Computed values

DFT-r2SCAN predicts that Co2TaHf2 [Immm, no. 71] has a width of the hyperbolic region of 0.00 eV and a mean imaginary dielectric constant ε₂ due to interband transitions at wavelengths of 800 to 2500 nm of 45.